## FeCo₃Ni₃ (#176)
r2SCAN results
bulk elastic modulus: 217 GPa

## Cd3O(OH)4 (P-3m1)
r2SCAN+D4 results
bulk elastic modulus: 57 GPa